Calculated properties

formula  symmetry  case  functional  remark  result
PtMoNb2  No. 123  -  HSE06  -  density of states within about 0.2 eV of the Fermi energy 0.680 states/eV per atom; mean Fermi speed 5.198 10⁵ m/s
Mg3Au4Ga  P4/mmm  -  PBEsol  -  density of states within about 0.2 eV of the Fermi energy 0.281 states/eV per atom
Pb2CdBeAs4  No. 82  -  HSE06  -  density of states within about 0.2 eV of the Fermi energy 0.017 states/eV per atom
CuIrC4  No. 65  on the lattice of IrCuO4  N12  -  density of states within about 0.2 eV of the Fermi energy 0.404 states/eV per atom
Cu2SrGeSb2  No. 164  +1% biaxial strain in the (0001) plane  r²SCAN+SOC  -  density of states within about 0.2 eV of the Fermi energy 0.111 states/eV per atom; strain energy per atom 1.574 meV per atom; average of the two in-plane principal stresses (tension taken as positive) 1.062 GPa
Ti4C3O  No. 166  -  vdW-DF-C09  -  density of states within about 0.2 eV of the Fermi energy 0.369 states/eV per atom
Ga2B3N3P2  No. 119  at 9 GPa  HSE06  doubtful  density of states within about 0.2 eV of the Fermi energy 0.172 states/eV per atom
BaMg2Cd3  P4/mmm  on the lattice of BaMg2Au3  r²SCAN  -  density of states within about 0.2 eV of the Fermi energy 0.382 states/eV per atom
Ni8Ir  No. 139  -  HSE06  -  density of states within about 0.2 eV of the Fermi energy 0.204 states/eV per atom; spin polarization near the Fermi level -2.34 %; largest atomic spin magnetic moment 1.110 μ_B
carbon dioxide  No. 225  -  r²SCAN+rVV10  -  density of states within about 0.2 eV of the Fermi energy 0.629 states/eV per atom; mean Fermi speed 4.123 10⁵ m/s; relative energy vs. the Pa-3 polymorph 3697 meV per atom
Pt2YGe2  No. 129  at 9 GPa  WC  -  density of states within about 0.2 eV of the Fermi energy 0.448 states/eV per atom
CoAl5  P-3m1  on the lattice of PtAl5  r²SCAN  -  density of states within about 0.2 eV of the Fermi energy 0.450 states/eV per atom; spin polarization near the Fermi level -23.81 %; largest atomic spin magnetic moment 1.077 μ_B
Fe3Ni  P2/m  +1% uniaxial strain along [100]  PBEsol  -  density of states within about 0.2 eV of the Fermi energy 1.004 states/eV per atom; mean Fermi speed 2.702 10⁵ m/s; spin polarization near the Fermi level -39.59 %; largest atomic spin magnetic moment 2.473 μ_B; strain energy per atom 0.967 meV per atom; stress along the uniaxial loading direction (positive for tension) 3.345 GPa
Sn2Zr3HfAs2  No. 156  -  r²SCAN+SOC  -  density of states within about 0.2 eV of the Fermi energy 0.679 states/eV per atom
NbAl2BaO6  No. 121  -  PBEsol  -  density of states within about 0.2 eV of the Fermi energy 0.590 states/eV per atom
AlNb6Sb  No. 200  -  r²SCAN  -  density of states within about 0.2 eV of the Fermi energy 1.291 states/eV per atom